Simulation summary

Mg3Zn3SSe2Te3 (Pm) / PBEsol+D3(BJ) (remark: doubtful: it includes the strain energy of another functional's geometry) / energy of mixing from Zn6SSe2Te3 and Mg6SSe2Te3 in the Pm structure 17.31 meV/atom